Relaxed structures from a DFT study of Cu(CF2C(O)CHC(CF3)O) adsorbed on Al/Cu-terminated η2-CuAl(001) (axes b < c < a)

They can include metastable forms and reference structures, such as a clean host or a free molecule. Learned potentials proposed many of the starting structures, and made any amorphous part.

A slab (Al72C5Cu67F5HO2), relaxed in rev-vdW-DF2 with the first 96 atoms held:
152
Lattice="12.7364 0 0 -3.9308 11.6078 0 0 0 30" pbc="T T F"
Al 2.988 1.012 6
Al 9.356 1.012 6
Cu 0.957 2.48 6.026
Cu 7.325 2.48 6.026
Al 1.677 4.881 6
Al 8.045 4.881 6
Cu -0.354 6.35 6.026
Cu 6.015 6.35 6.026
Al 0.367 8.75 6
Al 6.735 8.75 6
Cu -1.664 10.219 6.026
Cu 4.704 10.219 6.026
Al 0.236 0.08 6.053
Al 6.604 0.08 6.053
Al -1.074 3.949 6.053
Al 5.294 3.949 6.053
Al -2.385 7.819 6.053
Al 3.984 7.819 6.053
Cu 3.058 3.192 7.314
Cu 9.426 3.192 7.314
Cu 1.748 7.061 7.314
Cu 8.116 7.061 7.314
Cu 0.438 10.931 7.314
Cu 6.806 10.931 7.314
Cu 5.284 1.789 7.399
Cu 11.652 1.789 7.399
Cu 3.973 5.659 7.399
Cu 10.341 5.659 7.399
Cu 2.663 9.528 7.399
Cu 9.031 9.528 7.399
Al 0.909 2.464 8.638
Al 7.277 2.464 8.638
Al -0.401 6.334 8.638
Al 5.967 6.334 8.638
Al -1.711 10.203 8.638
Al 4.657 10.203 8.638
Al 3.487 1.181 8.86
Al 9.855 1.181 8.86
Al 2.177 5.05 8.86
Al 8.545 5.05 8.86
Al 0.866 8.919 8.86
Al 7.235 8.919 8.86
Al 4.754 3.767 9.083
Al 11.123 3.767 9.083
Al 3.444 7.636 9.083
Al 9.812 7.636 9.083
Al 2.134 11.505 9.083
Al 8.502 11.505 9.083
Cu 1.69 0.572 10.321
Cu 8.059 0.572 10.321
Cu 0.38 4.442 10.321
Cu 6.748 4.442 10.321
Cu -0.93 8.311 10.321
Cu 5.438 8.311 10.321
Cu 2.605 3.039 10.406
Cu 8.974 3.039 10.406
Cu 1.295 6.908 10.406
Cu 7.663 6.908 10.406
Cu -0.015 10.777 10.406
Cu 6.353 10.777 10.406
Al 3.986 1.35 11.72
Al 10.354 1.35 11.72
Al 0.37 2.282 11.668
Al 6.738 2.282 11.668
Cu 4.707 3.75 11.694
Cu 11.075 3.75 11.694
Al 2.676 5.219 11.72
Al 9.044 5.219 11.72
Al -0.941 6.151 11.668
Al 5.427 6.151 11.668
Cu 3.397 7.62 11.694
Cu 9.765 7.62 11.694
Al 1.366 9.088 11.72
Al 7.734 9.088 11.72
Al -2.251 10.02 11.668
Al 4.117 10.02 11.668
Cu 2.086 11.489 11.694
Cu 8.455 11.489 11.694
Cu 1.75 0.593 12.982
Cu 8.119 0.593 12.982
Cu 0.44 4.462 12.982
Cu 6.808 4.462 12.982
Cu -0.87 8.331 12.982
Cu 5.498 8.331 12.982
Cu 2.666 3.059 13.067
Cu 9.034 3.059 13.067
Cu 1.355 6.928 13.067
Cu 7.723 6.928 13.067
Cu 0.045 10.798 13.067
Cu 6.413 10.798 13.067
Al 4.659 3.734 14.305
Al 11.028 3.734 14.305
Al 3.349 7.604 14.305
Al 9.717 7.604 14.305
Al 2.039 11.473 14.305
Al 8.407 11.473 14.305
Al 0.844 2.432 14.532
Al -0.461 6.318 14.54
Al -1.771 10.182 14.546
Al 7.219 2.445 14.55
Al 5.95 6.329 14.593
Al 4.638 10.201 14.591
Al 8.515 5.014 14.741
Al 0.813 8.9 14.726
Al 7.209 8.905 14.724
Al 3.425 1.162 14.77
Al 9.8 1.189 14.757
Al 2.118 5.02 14.788
Cu 2.808 9.571 16.019
Cu 5.435 1.844 16.085
Cu 11.811 1.834 16.08
Cu 6.286 4.308 16.146
Cu 10.506 5.71 16.078
Cu 4.113 5.752 16.052
Cu 4.996 8.159 16.108
Cu 9.179 9.585 16.068
Cu 1.214 0.408 16.175
Cu 7.598 0.408 16.151
Cu -0.068 4.291 16.17
Cu -1.421 8.146 16.166
Al 9.014 7.371 17.148
Al 4.024 3.496 17.243
Al 10.367 3.496 17.154
Cu 8.399 4.979 17.232
Cu 0.687 8.882 17.204
Cu 7.051 8.855 17.223
Al 1.419 11.243 17.2
Al 7.674 11.215 17.152
Cu 3.336 1.116 17.285
Cu 9.679 1.115 17.263
Al 1.348 2.606 17.302
Al 7.675 2.603 17.327
Cu 2.011 5.018 17.326
Al 0.066 6.51 17.299
Al -1.291 10.346 17.313
Al 2.755 7.52 17.414
Al 6.376 6.459 17.519
Al 4.954 10.3 17.52
Cu 4.007 5.524 18.594
O 3.524 7.683 19.093
O 5.867 6.071 19.292
C 4.093 9.978 19.442
F 2.736 10.344 19.503
C 4.303 8.547 19.714
C 6.03 6.899 20.336
F 4.744 10.78 20.358
C 5.412 8.116 20.486
F 8.289 6.273 20.696
C 7.076 6.405 21.308
H 5.782 8.797 21.252
F 6.752 5.18 21.794
F 7.242 7.239 22.356

A slab (Al72C5Cu67F5HO2), relaxed in rev-vdW-DF2 with the first 96 atoms held:
152
Lattice="12.7364 0 0 -3.9308 11.6078 0 0 0 30" pbc="T T F"
Al 2.988 1.012 6
Al 9.356 1.012 6
Cu 0.957 2.48 6.026
Cu 7.325 2.48 6.026
Al 1.677 4.881 6
Al 8.045 4.881 6
Cu -0.354 6.35 6.026
Cu 6.015 6.35 6.026
Al 0.367 8.75 6
Al 6.735 8.75 6
Cu -1.664 10.219 6.026
Cu 4.704 10.219 6.026
Al 0.236 0.08 6.053
Al 6.604 0.08 6.053
Al -1.074 3.949 6.053
Al 5.294 3.949 6.053
Al -2.385 7.819 6.053
Al 3.984 7.819 6.053
Cu 3.058 3.192 7.314
Cu 9.426 3.192 7.314
Cu 1.748 7.061 7.314
Cu 8.116 7.061 7.314
Cu 0.438 10.931 7.314
Cu 6.806 10.931 7.314
Cu 5.284 1.789 7.399
Cu 11.652 1.789 7.399
Cu 3.973 5.659 7.399
Cu 10.341 5.659 7.399
Cu 2.663 9.528 7.399
Cu 9.031 9.528 7.399
Al 0.909 2.464 8.638
Al 7.277 2.464 8.638
Al -0.401 6.334 8.638
Al 5.967 6.334 8.638
Al -1.711 10.203 8.638
Al 4.657 10.203 8.638
Al 3.487 1.181 8.86
Al 9.855 1.181 8.86
Al 2.177 5.05 8.86
Al 8.545 5.05 8.86
Al 0.866 8.919 8.86
Al 7.235 8.919 8.86
Al 4.754 3.767 9.083
Al 11.123 3.767 9.083
Al 3.444 7.636 9.083
Al 9.812 7.636 9.083
Al 2.134 11.505 9.083
Al 8.502 11.505 9.083
Cu 1.69 0.572 10.321
Cu 8.059 0.572 10.321
Cu 0.38 4.442 10.321
Cu 6.748 4.442 10.321
Cu -0.93 8.311 10.321
Cu 5.438 8.311 10.321
Cu 2.605 3.039 10.406
Cu 8.974 3.039 10.406
Cu 1.295 6.908 10.406
Cu 7.663 6.908 10.406
Cu -0.015 10.777 10.406
Cu 6.353 10.777 10.406
Al 3.986 1.35 11.72
Al 10.354 1.35 11.72
Al 0.37 2.282 11.668
Al 6.738 2.282 11.668
Cu 4.707 3.75 11.694
Cu 11.075 3.75 11.694
Al 2.676 5.219 11.72
Al 9.044 5.219 11.72
Al -0.941 6.151 11.668
Al 5.427 6.151 11.668
Cu 3.397 7.62 11.694
Cu 9.765 7.62 11.694
Al 1.366 9.088 11.72
Al 7.734 9.088 11.72
Al -2.251 10.02 11.668
Al 4.117 10.02 11.668
Cu 2.086 11.489 11.694
Cu 8.455 11.489 11.694
Cu 1.75 0.593 12.982
Cu 8.119 0.593 12.982
Cu 0.44 4.462 12.982
Cu 6.808 4.462 12.982
Cu -0.87 8.331 12.982
Cu 5.498 8.331 12.982
Cu 2.666 3.059 13.067
Cu 9.034 3.059 13.067
Cu 1.355 6.928 13.067
Cu 7.723 6.928 13.067
Cu 0.045 10.798 13.067
Cu 6.413 10.798 13.067
Al 4.659 3.734 14.305
Al 11.028 3.734 14.305
Al 3.349 7.604 14.305
Al 9.717 7.604 14.305
Al 2.039 11.473 14.305
Al 8.407 11.473 14.305
Al 0.846 2.445 14.538
Al 7.221 2.444 14.538
Al 5.912 6.315 14.535
Al 4.599 10.181 14.546
Al -0.443 6.325 14.579
Al -1.744 10.196 14.591
Al 3.436 1.191 14.738
Al 8.496 5.032 14.741
Al 9.795 1.161 14.772
Al 2.135 5.011 14.76
Al 0.822 8.883 14.779
Al 7.184 8.905 14.763
Cu 1.233 0.409 16.145
Cu 5.446 1.839 16.06
Cu 11.808 1.839 16.074
Cu 6.286 4.282 16.149
Cu 4.141 5.71 16.067
Cu 10.475 5.733 16.057
Cu -1.39 8.185 16.125
Cu 9.197 9.543 16.089
Cu 2.814 9.584 16.085
Cu 7.591 0.406 16.174
Cu -0.085 4.285 16.17
Cu 4.977 8.151 16.157
Cu 3.338 1.149 17.232
Al 4.017 3.514 17.157
Al 10.381 3.524 17.16
Cu 8.395 4.975 17.23
Al 2.698 7.372 17.151
Al 1.341 11.249 17.163
Al 7.77 11.237 17.163
Cu 9.709 1.124 17.287
Al 1.344 2.605 17.296
Al 7.706 2.6 17.305
Cu 2.04 4.992 17.273
Al 6.453 6.492 17.269
Cu 0.721 8.88 17.31
Cu 7.096 8.86 17.269
Al 5.098 10.34 17.311
Al 0.045 6.443 17.377
Al 9.144 7.373 17.464
Al -1.375 10.421 17.542
Cu -1.108 8.078 18.691
O 9.775 7.389 19.199
O -1.813 10.017 19.269
F 0.363 0.813 19.776
C -2.79 10.199 20.178
C 9.052 7.865 20.264
F 8.175 5.697 20.64
C 1.035 0.012 20.684
C 9.111 9.25 20.665
F 2.248 0.58 20.858
C 8.274 6.985 20.937
H 8.432 9.55 21.461
F 0.355 0.114 21.846
F 7.516 7.301 21.983

A slab (Al72C5Cu67F5HO2), relaxed in rev-vdW-DF2 with the first 96 atoms held:
152
Lattice="12.7364 0 0 -3.9308 11.6078 0 0 0 30" pbc="T T F"
Al 2.988 1.012 6
Al 9.356 1.012 6
Cu 0.957 2.48 6.026
Cu 7.325 2.48 6.026
Al 1.677 4.881 6
Al 8.045 4.881 6
Cu -0.354 6.35 6.026
Cu 6.015 6.35 6.026
Al 0.367 8.75 6
Al 6.735 8.75 6
Cu -1.664 10.219 6.026
Cu 4.704 10.219 6.026
Al 0.236 0.08 6.053
Al 6.604 0.08 6.053
Al -1.074 3.949 6.053
Al 5.294 3.949 6.053
Al -2.385 7.819 6.053
Al 3.984 7.819 6.053
Cu 3.058 3.192 7.314
Cu 9.426 3.192 7.314
Cu 1.748 7.061 7.314
Cu 8.116 7.061 7.314
Cu 0.438 10.931 7.314
Cu 6.806 10.931 7.314
Cu 5.284 1.789 7.399
Cu 11.652 1.789 7.399
Cu 3.973 5.659 7.399
Cu 10.341 5.659 7.399
Cu 2.663 9.528 7.399
Cu 9.031 9.528 7.399
Al 0.909 2.464 8.638
Al 7.277 2.464 8.638
Al -0.401 6.334 8.638
Al 5.967 6.334 8.638
Al -1.711 10.203 8.638
Al 4.657 10.203 8.638
Al 3.487 1.181 8.86
Al 9.855 1.181 8.86
Al 2.177 5.05 8.86
Al 8.545 5.05 8.86
Al 0.866 8.919 8.86
Al 7.235 8.919 8.86
Al 4.754 3.767 9.083
Al 11.123 3.767 9.083
Al 3.444 7.636 9.083
Al 9.812 7.636 9.083
Al 2.134 11.505 9.083
Al 8.502 11.505 9.083
Cu 1.69 0.572 10.321
Cu 8.059 0.572 10.321
Cu 0.38 4.442 10.321
Cu 6.748 4.442 10.321
Cu -0.93 8.311 10.321
Cu 5.438 8.311 10.321
Cu 2.605 3.039 10.406
Cu 8.974 3.039 10.406
Cu 1.295 6.908 10.406
Cu 7.663 6.908 10.406
Cu -0.015 10.777 10.406
Cu 6.353 10.777 10.406
Al 3.986 1.35 11.72
Al 10.354 1.35 11.72
Al 0.37 2.282 11.668
Al 6.738 2.282 11.668
Cu 4.707 3.75 11.694
Cu 11.075 3.75 11.694
Al 2.676 5.219 11.72
Al 9.044 5.219 11.72
Al -0.941 6.151 11.668
Al 5.427 6.151 11.668
Cu 3.397 7.62 11.694
Cu 9.765 7.62 11.694
Al 1.366 9.088 11.72
Al 7.734 9.088 11.72
Al -2.251 10.02 11.668
Al 4.117 10.02 11.668
Cu 2.086 11.489 11.694
Cu 8.455 11.489 11.694
Cu 1.75 0.593 12.982
Cu 8.119 0.593 12.982
Cu 0.44 4.462 12.982
Cu 6.808 4.462 12.982
Cu -0.87 8.331 12.982
Cu 5.498 8.331 12.982
Cu 2.666 3.059 13.067
Cu 9.034 3.059 13.067
Cu 1.355 6.928 13.067
Cu 7.723 6.928 13.067
Cu 0.045 10.798 13.067
Cu 6.413 10.798 13.067
Al 4.659 3.734 14.305
Al 11.028 3.734 14.305
Al 3.349 7.604 14.305
Al 9.717 7.604 14.305
Al 2.039 11.473 14.305
Al 8.407 11.473 14.305
Al 0.849 2.444 14.546
Al -0.466 6.301 14.532
Al 5.909 6.314 14.55
Al -1.771 10.187 14.54
Al 7.258 2.463 14.591
Al 4.64 10.197 14.592
Al 3.433 1.161 14.727
Al 9.83 1.166 14.724
Al 7.205 8.883 14.741
Al 2.115 5.031 14.77
Al 8.49 5.058 14.757
Al 0.808 8.889 14.788
Cu 5.43 1.832 16.02
Cu 7.617 0.421 16.107
Cu 11.799 1.846 16.068
Cu 4.125 5.713 16.084
Cu 10.501 5.704 16.079
Cu 4.976 8.177 16.145
Cu 2.803 9.62 16.052
Cu 9.196 9.579 16.078
Cu 1.2 0.407 16.166
Cu -0.096 4.277 16.175
Cu 6.288 4.277 16.151
Cu -1.378 8.16 16.17
Al 7.703 11.24 17.147
Cu 3.309 1.143 17.205
Cu 9.672 1.116 17.223
Al 4.038 3.504 17.198
Al 10.294 3.477 17.151
Al 2.714 7.365 17.243
Al 9.057 7.365 17.154
Cu 7.089 8.848 17.231
Al 1.33 2.607 17.312
Cu 2.025 4.985 17.285
Cu 8.369 4.984 17.263
Al 0.038 6.475 17.302
Al 6.365 6.472 17.327
Cu 0.702 8.888 17.326
Al -1.243 10.378 17.299
Al 1.447 11.388 17.415
Al 7.575 2.561 17.521
Al 5.066 10.328 17.516
Cu 2.698 9.39 18.595
O 2.221 11.55 19.092
O 4.56 9.937 19.289
C 6.717 2.237 19.443
F 5.359 2.597 19.505
C 6.931 0.807 19.713
C 4.724 10.764 20.334
F 7.363 3.041 20.361
C 8.041 0.375 20.483
F 6.979 10.122 20.7
H 8.413 1.055 21.249
C 5.764 10.261 21.308
F 5.43 9.038 21.792
F 5.932 11.093 22.358
